Calculated properties

## Ge3PO4F3 [P1], neutral F interstitial, 33-atom cell
DFT-HSE06 results
calculated largest spacing between adjacent energy levels near the Fermi level: 2.203 eV
calculated occupied-unoccupied gap: 2.203 eV
total spin moment per cell: 1 Bohr magnetons
maximum site-projected spin moment: 0.211 Bohr magnetons